Calculated properties

amorphous 1:4:1 indium-gallium-zinc oxide, Zn atom (bonded to 3 O and 1 H; to 4 O without the defect; 1.73 Å from the defect) at an O vacancy holding two H (charge 0; as two H on metals; the missing O was bonded to 1 In, 1 Ga and 2 Zn; nearest metals Zn at 1.9 Å, Zn at 2.0 Å, In at 2.2 Å, Ga at 2.3 Å and Ga at 3.6 Å) by r2SCAN meta-GGA (remark: not checked against measurements; a learned potential made the glass; includes a lasting rearrangement of the glass; with the core hole its sign may differ) → initial-state Zn 1s binding-energy shift (relative to its element's mean in the defect-free film) 0.72 eV, initial-state Zn 1s binding-energy shift (relative to the same atom without the defect) 0.74 eV
amorphous indium zinc oxide with an atomic In:Zn ratio of 1:3, Zn atom (bonded to 4 O; 3.81 Å from the defect) at interstitial H (charge -1; as a hydroxyl; nearest metals In at 2.6 Å, Zn at 2.7 Å, In at 2.7 Å, Zn at 2.9 Å and Zn at 2.9 Å) by r2SCAN meta-GGA (remark: not checked against measurements; a learned potential made the glass; it may ionize in a larger cell; metals trap two of the electrons, and in HSE06 such forms are almost never as stable as charge +1; includes a lasting rearrangement of the glass; without the cell's charged background, about 0.2 eV higher per unit of positive charge; with the core hole its sign may differ) → initial-state Zn 1s binding-energy shift (relative to its element's mean in the defect-free film) 0.11 eV, initial-state Zn 1s binding-energy shift (relative to the same atom without the defect) -0.27 eV
amorphous 1:3:2 indium-gallium-zinc oxide, Zn atom (neighbours O at 1.87, 1.89 and 1.90 Å; nearest metal Zn at 2.78 Å; 2.33 Å from the defect) at an O vacancy (charge +2; the missing O was bonded to 1 In, 1 Ga and 2 Zn; nearest metals Ga at 1.9 Å, Zn at 2.3 Å, Zn at 2.3 Å, In at 2.8 Å and Zn at 3.4 Å) by r2SCAN meta-GGA (remark: not checked against measurements; a learned potential made the glass; without the cell's charged background, about 0.2 eV higher per unit of positive charge; with the core hole its sign may differ) → initial-state Zn 1s binding-energy shift (relative to its element's mean in the defect-free film) 0.86 eV, initial-state Zn 1s binding-energy shift (relative to the same atom without the defect) 1.09 eV
amorphous gallium zinc oxide with an atomic Ga:Zn ratio of 1:5, Zn atom (bonded to 4 O; 3.74 Å from the defect) at an O vacancy (charge +2; the missing O was bonded to 1 Ga and 3 Zn; nearest metals Zn at 1.8 Å, Zn at 2.1 Å, Zn at 2.3 Å, Ga at 2.5 Å and Zn at 3.2 Å) by r2SCAN meta-GGA (remark: not checked against measurements; a learned potential made the glass; without the cell's charged background, about 0.2 eV higher per unit of positive charge; with the core hole its sign may differ) → initial-state Zn 1s binding-energy shift (relative to its element's mean in the defect-free film) 0.28 eV, initial-state Zn 1s binding-energy shift (relative to the same atom without the defect) 0.55 eV
amorphous indium zinc oxide with an atomic In:Zn ratio of 1:2, Zn atom (bonded to 4 O; 3.91 Å from the defect) at an O vacancy holding two H (charge 0; as two H on metals; the missing O was bonded to 1 In and 3 Zn; nearest metals Zn at 1.9 Å, Zn at 2.0 Å, In at 2.1 Å, Zn at 2.7 Å and Zn at 2.9 Å) by r2SCAN meta-GGA (remark: not checked against measurements; a learned potential made the glass; with the core hole its sign may differ) → initial-state Zn 1s binding-energy shift (relative to its element's mean in the defect-free film) 0.04 eV, initial-state Zn 1s binding-energy shift (relative to the same atom without the defect) -0.05 eV
amorphous indium zinc oxide with an atomic In:Zn ratio of 2:1, Zn atom (bonded to 4 O; 3.59 Å from the defect) at an O vacancy (charge 0; the missing O was bonded to 3 In and 1 Zn; nearest metals In at 1.2 Å, In at 2.2 Å, In at 2.4 Å, Zn at 2.6 Å and In at 3.6 Å) by r2SCAN meta-GGA (remark: not checked against measurements; a learned potential made the glass; it may ionize in a larger cell; with the core hole its sign may differ) → initial-state Zn 1s binding-energy shift (relative to its element's mean in the defect-free film) 0.23 eV, initial-state Zn 1s binding-energy shift (relative to the same atom without the defect) 0.05 eV
amorphous 2:1:3 indium-gallium-zinc oxide, Zn atom (bonded to 5 O; 3.31 Å from the defect) at an O vacancy holding one H (charge -1; as H on metal; the missing O was bonded to 2 In and 1 Ga; nearest metals In at 1.9 Å, Ga at 1.9 Å, In at 2.4 Å, Zn at 2.6 Å and Zn at 3.3 Å) by r2SCAN meta-GGA (remark: not checked against measurements; a learned potential made the glass; it may ionize in a larger cell; metals trap two of the electrons, and in HSE06 such forms are almost never as stable as charge +1; without the cell's charged background, about 0.2 eV higher per unit of positive charge; with the core hole its sign may differ) → initial-state Zn 1s binding-energy shift (relative to its element's mean in the defect-free film) -0.24 eV, initial-state Zn 1s binding-energy shift (relative to the same atom without the defect) -0.05 eV
amorphous In-Ga-Zn oxide (In:Ga:Zn = 3:1:2), Zn atom (bonded to 4 O; 2.95 Å from the defect) at an O vacancy (charge +2; the missing O was bonded to 2 In and 1 Zn; nearest metals Zn at 2.2 Å, In at 2.6 Å, In at 2.6 Å, Zn at 2.9 Å and In at 3.1 Å) by r2SCAN meta-GGA (remark: not checked against measurements; a learned potential made the glass; without the cell's charged background, about 0.2 eV higher per unit of positive charge; with the core hole its sign may differ) → initial-state Zn 1s binding-energy shift (relative to its element's mean in the defect-free film) 0.33 eV, initial-state Zn 1s binding-energy shift (relative to the same atom without the defect) 0.18 eV
amorphous 1:2:1 indium-gallium-zinc oxide, Zn atom (bonded to 5 O; 3.78 Å from the defect) at an O vacancy holding one H (charge +1; as H on metal; the missing O was bonded to 1 In and 2 Ga; nearest metals Ga at 1.9 Å, In at 2.1 Å, Ga at 2.4 Å, Zn at 2.8 Å and In at 3.6 Å) by r2SCAN meta-GGA (remark: not checked against measurements; a learned potential made the glass; without the cell's charged background, about 0.2 eV higher per unit of positive charge; with the core hole its sign may differ) → initial-state Zn 1s binding-energy shift (relative to its element's mean in the defect-free film) -0.33 eV, initial-state Zn 1s binding-energy shift (relative to the same atom without the defect) 0.09 eV
amorphous 3:2:1 indium-gallium-zinc oxide, Zn atom (bonded to 4 O; 3.64 Å from the defect) at an O vacancy (charge 0; the missing O was bonded to 1 In, 1 Ga and 1 Zn; nearest metals In at 1.8 Å, Ga at 2.5 Å, Zn at 2.6 Å, Zn at 2.7 Å and In at 3.3 Å) by r2SCAN meta-GGA (remark: not checked against measurements; a learned potential made the glass; it may ionize in a larger cell; with the core hole its sign may differ) → initial-state Zn 1s binding-energy shift (relative to its element's mean in the defect-free film) 0.21 eV, initial-state Zn 1s binding-energy shift (relative to the same atom without the defect) 0.04 eV
amorphous gallium zinc oxide with an atomic Ga:Zn ratio of 1:1, Zn atom (bonded to 4 O and 1 H; to 4 O without the defect; 2.20 Å from the defect) at interstitial H (charge -1; as H on metal; nearest metals Zn at 1.6 Å, Zn at 2.2 Å, Zn at 2.4 Å, Zn at 2.8 Å and Ga at 2.8 Å) by r2SCAN meta-GGA (remark: not checked against measurements; a learned potential made the glass; usually not the lowest form at this charge; includes a lasting rearrangement of the glass; without the cell's charged background, about 0.2 eV higher per unit of positive charge; with the core hole its sign may differ) → initial-state Zn 1s binding-energy shift (relative to its element's mean in the defect-free film) 0.25 eV, initial-state Zn 1s binding-energy shift (relative to the same atom without the defect) 0.00 eV
amorphous 5:1:6 indium-gallium-zinc oxide, Zn atom (bonded to 4 O; to 3 O without the defect; 2.46 Å from the defect) at interstitial H (charge -1; as a hydroxyl; nearest metals Zn at 2.3 Å, Zn at 2.4 Å, Zn at 2.5 Å, In at 2.9 Å and Zn at 2.9 Å) by r2SCAN meta-GGA (remark: not checked against measurements; a learned potential made the glass; it may ionize in a larger cell; metals trap two of the electrons, and in HSE06 such forms are almost never as stable as charge +1; includes a lasting rearrangement of the glass; without the cell's charged background, about 0.2 eV higher per unit of positive charge; with the core hole its sign may differ) → initial-state Zn 1s binding-energy shift (relative to its element's mean in the defect-free film) 0.07 eV, initial-state Zn 1s binding-energy shift (relative to the same atom without the defect) -0.77 eV
amorphous Ga-Zn oxide (Ga:Zn = 1:2), Zn atom (bonded to 4 O; 3.39 Å from the defect) at an O vacancy holding one H (charge -1; as H on metal; the missing O was bonded to 1 Ga and 2 Zn; nearest metals Zn at 1.4 Å, Ga at 1.6 Å, Zn at 2.3 Å, Zn at 3.2 Å and Zn at 3.3 Å) by r2SCAN meta-GGA (remark: not checked against measurements; a learned potential made the glass; metals trap two of the electrons, and in HSE06 such forms are almost never as stable as charge +1; without the cell's charged background, about 0.2 eV higher per unit of positive charge; with the core hole its sign may differ) → initial-state Zn 1s binding-energy shift (relative to its element's mean in the defect-free film) 0.49 eV, initial-state Zn 1s binding-energy shift (relative to the same atom without the defect) 0.03 eV
amorphous 1:3:6 indium-gallium-zinc oxide, Zn atom (bonded to 4 O; 3.31 Å from the defect) at interstitial H (charge -1; as H on metal; nearest metals Zn at 1.6 Å, Zn at 1.9 Å, Zn at 2.7 Å, Ga at 2.9 Å and Zn at 3.3 Å) by r2SCAN meta-GGA (remark: not checked against measurements; a learned potential made the glass; usually not the lowest form at this charge; includes a lasting rearrangement of the glass; without the cell's charged background, about 0.2 eV higher per unit of positive charge; with the core hole its sign may differ) → initial-state Zn 1s binding-energy shift (relative to its element's mean in the defect-free film) 0.43 eV, initial-state Zn 1s binding-energy shift (relative to the same atom without the defect) 0.41 eV